Computed values

According to HSEsol, orthorhombic Mn₄Sn₄Y₃ (No. 71) has a theoretical band gap of 0.00 eV. According to PBEsol, the (010) facet of orthorhombic Al₂Ga₃P₄Sb (No. 44) (7.9 Å film) has a theoretical band gap of 0.44 eV.